Simulation summary

Formula & System & Theory & Remark & RA_↑ [fΩ m²] & RA of the spin-down channel alone [fΩ m²] \\
\hline
Ru2Al3(110)/F/Ru2Al3(110) sandwich (Os2Al3-type Ru2Al3, 8 F atoms per nm²) & stacking from bottom to top, close-packed rows parallel & PBEsol + Landauer transport & the same calculation in r2SCAN missed its lab check on sharp joins of pure metals; an idealized interface; a lower structure may exist & 9.30 & 8.40 \\